Calculated properties

Formula & Symmetry & System & Method & Distance from the Zr atom to its nearest neighbour, O (charge 0) [Å] & Displacement of the Zr atom from the lattice site (charge 0) [Å] \\
\hline
rhombohedral BaTiO3 & R3m & Zr on Ti's site & r2SCAN & 2.06 & 0.15 \\